NiAuF (Cmc2_1) was studied in DFT-r2SCAN, where its main component V_zz of the EFG tensor at Ni equals 5.48 ×10²¹ V/m², its asymmetry parameter η of the Ni EFG tensor equals 0.13, its magnitude of the Ni quadrupole coupling constant equals 21.5 MHz, its Ni NQR frequency ν_NQR (highest line) equals 10.8 MHz, its main component V_zz of the EFG tensor at F equals 9.70 ×10²¹ V/m² and its asymmetry parameter η of the F EFG tensor equals 0.93.

Within DFT-r2SCAN, ScV4Ru5 (P4/mmm) is found to have a K_0 of 224 GPa.